First-principles data

trigonal Sr2MgH6 (No. 164) was studied in LDA, where its median of the optical transition energies equals 5.468 eV.

Within TM, Z-phase TaCrN is found to have a density of states N(E) averaged over approximately E_F ± 0.2 eV of 0.353 states/eV per atom.

Within PBEsol, a neutral vacancy on the In sublattice (VIn) (4-fold site) in rhombohedral CuIn4MnSe8 (No. 160) (28 atoms per supercell) is found to have an average outward displacement of the defect's nearest neighbors of -0.106 Å and a max. displacement of host atoms of 0.243 Å.

rhombohedral SrIn2P2 (No. 166) was studied in SOGGA (remark: doubtful: the gap is so narrow that the bands may be crossed or inverted), where its calculated band gap equals 0.11 eV.

Within HSE06, neutral interstitial N (N(i)) in monoclinic Cr5S8 (No. 12) (26 atoms per supercell) (remark: not the ground state; doubtful: the result may owe much to the strain of another method's geometry) is found to have a M_tot per cell of 27.01 Bohr magnetons.

A (110) slab of monoclinic Pd2NiAu3Sn6 (No. 12) (8.1 Å thin film) was studied in SOGGA (remark: doubtful: it includes the strain energy of another functional's geometry), where its surface energy σ equals 1.08 J/m2.

Within LDA, CdMgZnO3 (Cmc21) is found to have a calculated band gap of 0.93 eV.

orthorhombic AuBiOS (No. 67) was studied in PBEsol, where its density of states N(E) averaged over approximately E_F ± 0.4 eV equals 0.057 states/eV per atom, its shear modulus (VRH average) equals 28.40 GPa, its polycrystalline Young's modulus (Hill) equals 77.15 GPa and its Poisson's ratio (Voigt–Reuss–Hill average) equals 0.358.

Within PBEsol, tetragonal La5GaTe8 (No. 82) is found to have a lattice parameter a of 9.519 Å and a unit-cell edge length c of 9.533 Å.

In at the Hg position (InHg) in tetragonal Li2HgBr4 (No. 111) (on 1 of 4 sublattice sites) was studied in PET-OMat-S (machine-learned potential), where its substitution energy equals -0.45 eV.

Within PET-OMat-S (machine-learned potential), P substituting for B in RuB2 (Pmmn) (1 in 16) is found to have a substitution energy of 1.22 eV.

A (110) slab of tetragonal ZrRhAu (No. 107) (12.1 Å thin film) was studied in MGGAC, where its vacuum work function equals 4.29 eV.

AgCu2 (I4/mmm) was studied in HSE06, where its density of states N(E) averaged over approximately E_F ± 0.2 eV equals 0.221 states/eV per atom and its mean Fermi speed equals 13.41 10⁵ m/s.

A (11-20) slab of trigonal Hf4Sb2AsP (No. 164) (3.8 Å thin film) was studied in r2SCAN, where its average nearest-neighbor distance ⟨d_NN⟩ equals 2.640 Å, its z_max − z_min of the slab's atomic positions equals 3.250 Å and its minimum interatomic distance equals 2.519 Å.

Within r2SCAN, rhombohedral SrPdF6 (No. 166) (remark: doubtful) is found to have a conduction-band effective mass of 1.55 m_0.

trigonal SrCoO6At (No. 149) was studied in PBEsol (remark: doubtful), where its m_h* (harmonic average over directions) equals 2.566 m_0.

Within TM, Nb at the Ti position (NbTi) (next to 8 Al and 4 Ti) in tetragonal Ti3InAl2 (No. 123) (on 1 of 12 sublattice sites) is found to have a density of states N(E) averaged over approximately E_F ± 0.4 eV of 0.812 states/eV per atom.

Within PBEsol, a (11-20) slab of rhombohedral Be6NiZn (No. 166) (5.5 Å thin film) is found to have a vacuum work function of 5.05 eV.

Within r2SCAN, orthorhombic Co2InSn2Pb (No. 65) is found to have a ΔE_f of 0.18 eV/atom.

A neutral Ga-on-Cr antisite (GaCr) in hexagonal TaCrGaC (No. 187) (32-atom cell, chemical potentials of the pure elements) was studied in GAM (remark: doubtful: it includes the strain energy of another functional's geometry), where its formation energy equals 1.90 eV.

Within MACE-MPA-0 (machine-learned potential), Bi2YInO6 (Pc) is found to have a cell volume per atom of 15.2 Å³/atom.

Within LAK, a (11-20) slab of rhombohedral AlBN2 (No. 160) (5.7 Å thin film) is found to have a CBM depth below vacuum of 2.39 eV.

Br substituting for Te (site 2 of 3) in HgZn5Te6 (P-4m2) (1 in 12) was studied in mBEEF, where its calculated largest gap near E_F equals 0.704 eV and its calculated ε(lowest unoccupied) − ε(highest occupied) equals 0.000 eV.

A neutral vacancy on the Nb sublattice (VNb) (site 5 of 5) in orthorhombic Nb12PtSn3 (No. 47) (32 atoms per supercell) was studied in r2SCAN, where its average outward displacement of the defect's nearest neighbors equals -0.004 Å and its max. displacement of host atoms equals 0.128 Å.